Calculated properties

formula & symmetry & case & theory & computed band-gap energy [eV] \\
\hline
VGe₃ & #223 & uniaxial strain ∥ [111]: -0.75% & PBEsol & 0.00 \\